Computed values

| compound | symmetry | case | method | smallest-magnitude principal value of the ¹⁴N hyperfine tensor [MHz] | nitrogen-14 hyperfine interaction tensor eigenvalue with the middle absolute value [MHz] | largest-magnitude principal value of the ¹⁴N hyperfine tensor [MHz] | part of the ¹⁴N hyperfine constant a_iso due to core-electron spin polarization [MHz] |
|---|---|---|---|---|---|---|---|
| wurtzite AlN | P63mc | Be on Al's site next to a vacancy of N, charge -1, spin 1/2, about Cs symmetry, nucleus: N with 4 Al at 1.87 to 1.92 Å, 3.66 Å from the atom with the most spin, mean of 2 alike | hybrid DFT (HSE06) | 2.90 | 2.93 | 4.53 | -0.28 |